| crystal | space group | functional | E_f [eV per atom] |
|---|---|---|---|
| NbBaNaSe4 | P21/m | r2SCAN+rVV10 | -1.42 |
| AlZn2Mg | Cmcm | r²SCAN | -0.03 |
| MoPaY2O8 | Cmmm | r²SCAN | -3.33 |
| CoHfAs | F-43m | r²SCAN | -0.82 |